Task: estimate the r2SCAN+rVV10 result for CsZnCrTe3 (P21/m).
Answer: occupation n_5p per Cs atom 6.0, band center ε_5p − E_VBM of occupied Cs states -9.23 eV, occupation n_3d per Zn atom 10, band center ε_3d − E_VBM of occupied Zn states -7.54 eV, occupation n_3d per Cr atom 4.8 and band center ε_3d − E_VBM of occupied Cr states -2.13 eV

Task: estimate the r²SCAN result for hexagonal ZrReSi (P-62m).
Answer: occupation n_4d per Zr atom 3.1, occupied Zr 4d band centre relative to E_F -2.55 eV, occupation n_5d per Re atom 6.2, occupied Re 5d band centre relative to E_F -2.29 eV, occupation n_3p per Si atom 2.9 and occupied Si 3p band centre relative to E_F -3.57 eV

Q: What does r2SCAN+rVV10 give for rhombohedral BiCrTe₂ (R-3m)?
A: The occupation n_6s per Bi atom is 2.0, the occupied Bi 6s band centre relative to E_F is -10.88 eV, the occupation n_6p per Bi atom is 2.9, the occupied Bi 6p band centre relative to E_F is -2.47 eV, the occupation n_3d per Cr atom is 4.9 and the occupied Cr 3d band centre relative to E_F is -2.45 eV.

Task: estimate the r²SCAN result for hexagonal Sc₄BiP₃ (P6₃/mmc).
Answer: occupation n_3d per Sc atom 1.8, occupation n_6s per Bi atom 1.7, occupied Bi 6s band centre relative to E_F -10.91 eV, occupation n_6p per Bi atom 3.8, occupied Bi 6p band centre relative to E_F -2.45 eV and occupation n_3p per P atom 4.1

Q: What does r2SCAN+rVV10 give for orthorhombic HgCdTe₂ (Pmn2₁)?
A: The occupation n_5d per Hg atom is 10, the band center ε_5d − E_VBM of occupied Hg states is -6.88 eV, the occupation n_4d per Cd atom is 10, the band center ε_4d − E_VBM of occupied Cd states is -8.57 eV, the occupation n_5s per Te atom is 1.9 and the band center ε_5s − E_VBM of occupied Te states is -11.13 eV.

Q: What does r²SCAN give for tetragonal Y₂Pt₃InGa₄ (P-4m2)?
A: The occupation n_5p per In atom is 2.2, the occupied In 5p band centre relative to E_F is -4.04 eV, the occupation n_4s per Ga atom is 1.1, the occupied Ga 4s band centre relative to E_F is -7.10 eV, the occupation n_4p per Ga atom is 2.3 and the occupied Ga 4p band centre relative to E_F is -3.42 eV.

Q: What does r²SCAN give for monoclinic Au₅GeBi₂ (Cm)?
A: The occupation n_5d per Au atom is 9.7, the occupied Au 5d band centre relative to E_F is -4.65 eV, the occupation n_4s per Ge atom is 1.7, the occupied Ge 4s band centre relative to E_F is -8.61 eV, the occupation n_4p per Ge atom is 2.8 and the occupied Ge 4p band centre relative to E_F is -4.05 eV.

Task: estimate the r²SCAN result for trigonal Sc₃ZrC₂Sb₂ (P3m1).
Answer: occupation n_3d per Sc atom 1.8, occupation n_4d per Zr atom 2.9, occupation n_2p per C atom 3.5, occupied C 2p band centre relative to E_F -2.62 eV, occupation n_5s per Sb atom 1.7 and occupied Sb 5s band centre relative to E_F -9.85 eV

Task: estimate the r²SCAN result for orthorhombic YCoIn₄ (Cmcm).
Answer: occupation n_5p per In atom 2.1 and occupied In 5p band centre relative to E_F -3.34 eV

Q: What does r²SCAN give for cubic BaPdGe (P2₁3)?
A: The occupation n_5p per Ba atom is 6.0, the occupied Ba 5p band centre relative to E_F is -13.77 eV, the occupation n_4d per Pd atom is 9.4, the occupied Pd 4d band centre relative to E_F is -3.29 eV, the occupation n_4s per Ge atom is 1.6 and the occupied Ge 4s band centre relative to E_F is -8.37 eV.

Q: What does r2SCAN+rVV10 give for monoclinic Tl₂PbCeS₄ (P2/m)?
A: The occupation n_5d per Ce atom is 2.1, the occupation n_4f per Ce atom is 1.0, the band center ε_4f − E_VBM of occupied Ce states is -1.46 eV, the occupation n_3p per S atom is 4.5 and the band center ε_3p − E_VBM of occupied S states is -2.40 eV.

Q: What does r²SCAN give for SrLaNi8B2 (P6/mmm)?
A: The occupation n_5d per La atom is 2.5, the occupied La 5d band centre relative to E_F is -2.59 eV, the occupation n_4f per La atom is 0.3, the occupied La 4f band centre relative to E_F is -1.64 eV, the occupation n_3d per Ni atom is 8.9 and the occupied Ni 3d band centre relative to E_F is -1.94 eV.

Q: What does r2SCAN+rVV10 give for monoclinic C₁₄H₁₇NO₃ (Cc)?
A: The occupation n_2p per N atom is 3.6 and the band center ε_2p − E_VBM of occupied N states is -6.35 eV.

Task: estimate the r²SCAN result for ScIrGa4Al (P4/mmm).
Answer: occupation n_3d per Sc atom 2.1, occupied Sc 3d band centre relative to E_F -2.45 eV, occupation n_5d per Ir atom 8.1, occupied Ir 5d band centre relative to E_F -3.38 eV, occupation n_4s per Ga atom 1.1 and occupied Ga 4s band centre relative to E_F -7.02 eV

Task: estimate the r2SCAN+rVV10 result for Pd4AuTe8 (R-3m).
Answer: occupation n_5p per Te atom 4.2 and occupied Te 5p band centre relative to E_F -3.24 eV

Task: estimate the r²SCAN result for Ba2AuSn (P21/m).
Answer: occupation n_5p per Sn atom 4.0 and occupied Sn 5p band centre relative to E_F -1.40 eV

Task: estimate the r2SCAN+rVV10 result for monoclinic K₃LiTl₂I₆ (C2/m).
Answer: occupation n_3p per K atom 6.0, band center ε_3p − E_VBM of occupied K states -12.99 eV, occupation n_6s per Tl atom 2.0, band center ε_6s − E_VBM of occupied Tl states -3.73 eV, occupation n_6p per Tl atom 1.0 and occupation n_5p per I atom 5.6

Q: What does r²SCAN give for monoclinic KH₄C₂PO₆ (P2₁)?
A: The occupation n_3p per P atom is 1.1, the band center ε_3p − E_VBM of occupied P states is -4.85 eV, the occupation n_2p per O atom is 4.8 and the band center ε_2p − E_VBM of occupied O states is -2.74 eV.

Task: estimate the r2SCAN+rVV10 result for tetragonal AgMn₂InTe₄ (I-42m).
Answer: occupation n_5p per In atom 1.7, occupation n_5s per Te atom 1.8, band center ε_5s − E_VBM of occupied Te states -10.76 eV, occupation n_5p per Te atom 4.7 and band center ε_5p − E_VBM of occupied Te states -2.21 eV

Q: What does r²SCAN give for tetragonal Tl₄Cd₃F₁₀ (I4/mmm)?
A: The occupation n_6s per Tl atom is 1.9, the band center ε_6s − E_VBM of occupied Tl states is -2.18 eV, the occupation n_6p per Tl atom is 0.4, the band center ε_6p − E_VBM of occupied Tl states is -2.57 eV, the occupation n_4d per Cd atom is 9.9 and the band center ε_4d − E_VBM of occupied Cd states is -5.34 eV.

Task: estimate the r2SCAN+U result for tetragonal AlCrIrO₆ (P4₂nm).
Answer: occupation n_2p per O atom 4.9 and band center ε_2p − E_VBM of occupied O states -3.97 eV

Q: What does r2SCAN+rVV10 give for PtGeS3 (C2/m)?
A: The occupation n_5d per Pt atom is 8.7, the band center ε_5d − E_VBM of occupied Pt states is -2.58 eV, the occupation n_4s per Ge atom is 1.2, the band center ε_4s − E_VBM of occupied Ge states is -10.38 eV, the occupation n_4p per Ge atom is 2.2 and the occupation n_3p per S atom is 4.4.

Q: What does r²SCAN give for tetragonal HfNi₂ZnAl₄ (I4/mmm)?
A: The occupation n_5d per Hf atom is 3.7, the occupied Hf 5d band centre relative to E_F is -2.09 eV, the occupation n_3d per Ni atom is 9.0, the occupied Ni 3d band centre relative to E_F is -2.41 eV, the occupation n_3d per Zn atom is 9.9 and the occupied Zn 3d band centre relative to E_F is -7.38 eV.

Task: estimate the r2SCAN+rVV10 result for tetragonal LaSn₂Sb (P4/mmm).
Answer: occupation n_5d per La atom 2.3, occupied La 5d band centre relative to E_F -3.16 eV, occupation n_4f per La atom 0.3, occupied La 4f band centre relative to E_F -1.22 eV, occupation n_5s per Sn atom 1.5 and occupied Sn 5s band centre relative to E_F -6.97 eV

Task: estimate the r²SCAN result for monoclinic HfTiNi₂Sn₂ (Pm).
Answer: occupation n_5s per Sn atom 1.4, band center ε_5s − E_VBM of occupied Sn states -7.78 eV, occupation n_5p per Sn atom 3.2 and band center ε_5p − E_VBM of occupied Sn states -2.69 eV

Q: What does r²SCAN give for tetragonal MgSn₃ (I4/mmm)?
A: The occupation n_5s per Sn atom is 1.7, the occupied Sn 5s band centre relative to E_F is -6.73 eV, the occupation n_5p per Sn atom is 2.6 and the occupied Sn 5p band centre relative to E_F is -3.33 eV.

Task: estimate the r2SCAN+rVV10 result for Y8GaTe4S3 (R-3m).
Answer: occupation n_4d per Y atom 2.1, occupation n_4s per Ga atom 1.2, occupied Ga 4s band centre relative to E_F -6.33 eV, occupation n_4p per Ga atom 2.6, occupied Ga 4p band centre relative to E_F -1.40 eV and occupation n_5s per Te atom 1.6

Task: estimate the r2SCAN+rVV10 result for triclinic C₉H₁₀N₄O₄ (P-1).
Answer: occupation n_2p per C atom 2.7, band center ε_2p − E_VBM of occupied C states -5.02 eV, occupation n_1s per H atom 0.6, band center ε_1s − E_VBM of occupied H states -5.29 eV, occupation n_2p per O atom 4.4 and band center ε_2p − E_VBM of occupied O states -3.74 eV

Task: estimate the r²SCAN result for tetragonal Y₃Au₂In (P4/mmm).
Answer: occupation n_4d per Y atom 2.1, occupied Y 4d band centre relative to E_F -2.48 eV, occupation n_5d per Au atom 9.6, occupied Au 5d band centre relative to E_F -5.06 eV, occupation n_5s per In atom 1.2 and occupied In 5s band centre relative to E_F -5.84 eV

Q: What does r²SCAN give for Ni2MnGe (Cmcm)?
A: The occupation n_3d per Ni atom is 8.9, the occupied Ni 3d band centre relative to E_F is -2.17 eV, the occupation n_3d per Mn atom is 5.6, the occupied Mn 3d band centre relative to E_F is -3.01 eV, the occupation n_4s per Ge atom is 1.5 and the occupied Ge 4s band centre relative to E_F is -9.73 eV.

Task: estimate the r²SCAN result for antiperovskite MgCo3C (Pm-3m).
Answer: occupation n_3d per Co atom 7.8, occupied Co 3d band centre relative to E_F -2.14 eV, occupation n_2p per C atom 3.6 and occupied C 2p band centre relative to E_F -5.76 eV

Task: estimate the r2SCAN+U+rVV10 result for orthorhombic ScCrO₂Cl₂ (Pmm2).
Answer: occupation n_3p per Cl atom 5.4 and band center ε_3p − E_VBM of occupied Cl states -2.51 eV